Simulation summary

r²SCAN+U run on Ce2SF4 (R-3m) finished: average QTAIM charge of Ce = 2.26 e, average QTAIM charge of S = -1.32 e, average QTAIM charge of F = -0.80 e